DFT results

Formula  Symmetry  Case  Theory  Vacuum work function [eV]
Mg2RhCu3  R-3m  (20-25) surface  r²SCAN  3.88
titanium niobium carbide Ti3Nb2C4  C2/m, monoclinic  (010) facet  r²SCAN  3.79
intermetallic Mn2Ga5 (310)  P4/mbm, tetragonal  -  r²SCAN  4.36
Ti5Sn3  P63/mcm  (0001) surface  LDA  3.91
beta-Ti3Au  Pm-3n  (111) surface  r²SCAN  3.55
NaTl  Fd-3m  (331) surface  r²SCAN  2.93
intermetallic La6PtAg5 (010)  Cmmm, orthorhombic  -  r²SCAN  2.86
intermetallic ZrNb2Tc (101)  Immm, orthorhombic  -  r²SCAN  3.64
scandium zirconium antimonide ScZr2Sb  P42/mmc, tetragonal  (221) facet  r2SCAN+rVV10  3.49
intermetallic Hf2Ni6Pt (13-1)  C2/m, monoclinic  NSP calculation  r²SCAN  4.33
ThRu3C  Pm-3m  (221) surface  r2SCAN+rVV10  3.97
intermetallic Mg7Tl5 (31-3)  C2/m, monoclinic  -  r2SCAN+rVV10  3.77
cesium tungsten nitride CsWN2  Fd-3m, cubic  (331) facet  r²SCAN  1.90
thorium palladium silicide Th3Pd2Si4  C2/m, monoclinic  (310) facet  r²SCAN  3.55
platinum boride Pt5B2  C2/c, monoclinic  (310) facet  r2SCAN+rVV10  5.54
titanium vanadium silicide Ti4VSi3  I4/mcm, tetragonal  (211) facet  r²SCAN  3.37
intermetallic YZrRu2 (112)  P4/mmm, tetragonal  -  r2SCAN+rVV10  3.54
In2AsSe (110)  P4/mmm, tetragonal  -  r²SCAN  4.24
praseodymium aluminum nitride Pr3AlN  Pm-3m, cubic  (210) facet  r²SCAN  2.74
intermetallic Hf2ZrFe9 (01-12)  R-3m, rhombohedral  -  r²SCAN  3.95
zinc scandium nitride ZnSc3N2  P63/mmc, hexagonal  (10-10) facet  r²SCAN  2.96
iron palladium antimonide FePdSb6  C2/m, monoclinic  (10-1) facet, NSP calculation  r²SCAN  4.76
intermetallic Tm2Ni2In (041)  Cmmm, orthorhombic  NSP calculation  r²SCAN  3.68
HfTaRe  Imma  (103) surface  r²SCAN  4.03
manganese tantalum telluride MnTa2Te6  C2/m, monoclinic  (20-1) facet  r2SCAN+rVV10  5.05
intermetallic MgCu3 (012)  Pmmn, orthorhombic  -  r²SCAN  3.91
intermetallic Ag3Al (011)  Pmmn, orthorhombic  -  r²SCAN  4.34
intermetallic SrAg (201)  Pnma, orthorhombic  -  r²SCAN  2.39
rock-salt scandium monoselenide (100)  Fm-3m, cubic  -  r²SCAN  3.13
intermetallic GdPd3 (221)  Pm-3m, cubic  -  r²SCAN  3.93
Mg8PdPt2  Immm  (010) surface  r²SCAN  3.61
GdAl2Ge2  P-3m1  (10-11) surface  r²SCAN  3.44